Computed values

monoclinic Li4SeO5 [C2/c, #15] / HSE12s / computed smallest direct gap: 5.474 eV
orthorhombic copper(II) selenide (CuSe) [Cmcm, #63], iodine replacing selenium (4-fold site), 1 in 18 / LDA (remark: doubtful: it includes the strain energy of another functional's geometry) / ΔE_sub: 0.1 eV